First-principles data

Q: What does DFT (LDA) give for the (11-20) surface of Au2SnSb (space group R-3m) (14.2 Å film)?
A: The average DOS within approximately ±0.2 eV of the Fermi level is 0.493 states/eV per atom.

Q: What does mBEEF give for Se1 Ti3 (space group Cmcm)?
A: The average DOS within approximately ±0.2 eV of the Fermi level is 0.715 states/eV per atom.

Q: What does HSE12s give for the (010) surface of CaMg2Cu2 (space group C2/m) (8.1 Å film)?
A: The average DOS within approximately ±0.2 eV of the Fermi level is 0.448 states/eV per atom.

Q: What does r2SCAN+SOC give for the (110) surface of Cu4 Mo1 (space group I4/mmm) (5.4 Å slab)?
A: The average DOS within approximately ±0.2 eV of the Fermi level is 0.692 states/eV per atom.

Task: estimate the r2SCAN+SOC result for the (100) surface of As1 C1 Sc3 (space group Cmcm) (5.3 Å slab).
Answer: average DOS within approximately ±0.2 eV of the Fermi level 0.649 states/eV per atom

Task: estimate the HSE12s result for the (001) surface of Ba3Sr (space group Cmcm) (6.8 Å film).
Answer: average DOS within approximately ±0.2 eV of the Fermi level 1.189 states/eV per atom

Task: estimate the DFT (r2SCAN) result for In1 La1 Ni1 (space group P-62m).
Answer: average DOS within approximately ±0.2 eV of the Fermi level 0.821 states/eV per atom

Task: estimate the DFT (r2SCAN) result for the (001) surface of Al1 Co1 Nb1 (space group Pnma) (10.9 Å slab).
Answer: average DOS within approximately ±0.2 eV of the Fermi level 0.702 states/eV per atom

Task: estimate the hybrid DFT (HSE06) result for the (101) surface of In1 Sc3 Zn2 (space group P4/mmm) (9.5 Å slab).
Answer: average DOS within approximately ±0.2 eV of the Fermi level 0.607 states/eV per atom

Q: What does DFT-PBEsol give for the (11-20) surface of Sr2CuGa (space group R3m) (8.7 Å film)?
A: The average DOS within approximately ±0.2 eV of the Fermi level is 0.905 states/eV per atom.

Task: estimate the DFT-PBEsol result for the (001) surface of Hf1 Sb1 Ti2 (space group Cmcm) (3.9 Å slab).
Answer: average DOS within approximately ±0.2 eV of the Fermi level 1.786 states/eV per atom

Q: What does hybrid DFT (HSE06) give for the (10-10) surface of As2 Ca6 Ni1 (space group P-62m) (20.4 Å slab)?
A: The average DOS within approximately ±0.2 eV of the Fermi level is 0.380 states/eV per atom.

Q: What does r2SCAN+D3(BJ)-ATM give for the (001) surface of ordered Ta0.2Nb0.8 (space group I4/m) (9.8 Å slab)?
A: The average DOS within approximately ±0.2 eV of the Fermi level is 0.876 states/eV per atom.

Task: estimate the DFT (r2SCAN) result for 1T-NbTe2.
Answer: average DOS within approximately ±0.2 eV of the Fermi level 0.614 states/eV per atom and average Fermi velocity 4.640 10⁵ m/s

Task: estimate the LDA+SOC result for the (100) surface of Ge2 La1 Mn1 Pd1 (space group I-4m2) (4.2 Å slab).
Answer: average DOS within approximately ±0.2 eV of the Fermi level 0.936 states/eV per atom, maximum local spin moment 3.006 μB and magnitude of the largest atomic orbital magnetic moment 0.023 μB

Task: estimate the DFT (LDA) result for the (110) surface of W2MoCo3 (space group Pmm2) (6.4 Å film).
Answer: average DOS within approximately ±0.2 eV of the Fermi level 1.310 states/eV per atom

Task: estimate the r2SCAN+rVV10 result for Co1 Fe2 (space group I4/mmm).
Answer: average DOS within approximately ±0.2 eV of the Fermi level 0.337 states/eV per atom, average Fermi velocity 6.161 10⁵ m/s, spin polarization near EF -23.17 % and maximum local spin moment 2.942 μB

Task: estimate the r2SCAN+SOC result for the (11-20) surface of Ag3 Pt1 (space group R-3m) (8.4 Å slab) (remark: doubtful).
Answer: average DOS within approximately ±0.2 eV of the Fermi level 0.392 states/eV per atom

Q: What does hybrid DFT (HSE06) give for the (010) surface of TaMn2B4 (space group Immm) (7.8 Å film)?
A: The average DOS within approximately ±0.2 eV of the Fermi level is 0.246 states/eV per atom, the spin polarization near EF is 1.98 % and the maximum local spin moment is 3.474 μB.

Q: What does SOGGA give for the (110) surface of PtAu4Ag4 (space group I4/mmm) (12.1 Å film)?
A: The average DOS within approximately ±0.2 eV of the Fermi level is 0.248 states/eV per atom.

Q: What does DFT (r2SCAN) give for the (100) surface of Mo2 Pd6 Pt1 (space group C2/m) (11.0 Å slab)?
A: The average DOS within approximately ±0.2 eV of the Fermi level is 0.821 states/eV per atom.

Q: What does r2SCAN+D3(BJ) give for the (11-20) surface of Mg5 Zn1 (space group P-6m2) (6.3 Å slab)?
A: The average DOS within approximately ±0.2 eV of the Fermi level is 0.449 states/eV per atom.

Task: estimate the DFT-PBEsol result for C1 V3 (space group Cmcm).
Answer: average DOS within approximately ±0.2 eV of the Fermi level 0.529 states/eV per atom, modulus of rigidity (Hill average) 143.5 GPa, Hill-averaged Young's modulus 364.5 GPa, Poisson's ratio (Voigt–Reuss–Hill average) 0.270, longitudinal acoustic velocity (polycrystalline average) 8.365 km/s and shear sound speed (polycrystalline) 4.695 km/s

Task: estimate the BLYP result for Ge1 Ta1 V1 (space group P4/nmm).
Answer: average DOS within approximately ±0.2 eV of the Fermi level 0.581 states/eV per atom